Calculated properties

We ran DFT (LDA) on a bilayer of GaSe-type GaInS2 (S-In-Ga-S from the bottom) on SnS2 in AbC AccA stacking (sites labeled bottom to top, uppercase for anions and lowercase for cations, strained to the same lattice parameter) (remark: not checked against measurements) and found that its interlayer distance between facing atomic planes is 2.839 Å, its potential step (top vacuum minus bottom vacuum) is 456.2 mV, its interlayer shear mode (SM) frequency for rigid layers is 18.8 cm^-1 and its wavenumber of the rigid-layer breathing mode is 32.0 cm^-1.
When PtSSe(S-Pt-Se)/GaS in AbbA BaC stacking, PtSSe on top and its atoms listed from the bottom (sites labeled bottom to top, uppercase for anions and lowercase for cations, strained to the same lattice parameter) is calculated with rev-vdW-DF2 (remark: not checked against measurements; sensitive to the choice of valence shells), the interlayer distance between facing atomic planes is 3.039 Å.
When a pair of identically oriented GaS monolayers stacked as AbbA BccB (under +2% biaxial strain, stacking listed bottom to top, anions in uppercase) is calculated with DFT (LDA) (remark: not checked against measurements), the interlayer distance between facing atomic planes is 2.979 Å, the potential step (top vacuum minus bottom vacuum) is -17.0 mV, the interlayer shear mode (SM) frequency for rigid layers is 17.9 cm^-1, the wavenumber of the rigid-layer breathing mode is 30.3 cm^-1 and the mean on-site electrostatic potential of the top layer with respect to that of the bottom layer is -18.7 mV.
When a parallel bilayer of Bi2SeTe2 in AbCaB CaBcA stacking (stacking listed bottom to top, anions in uppercase) is calculated with r²SCAN+rVV10, the interlayer distance between facing atomic planes is 3.107 Å, the interlayer shear mode (SM) frequency for rigid layers is 11.2 cm^-1 and the wavenumber of the rigid-layer breathing mode is 16.4 cm^-1.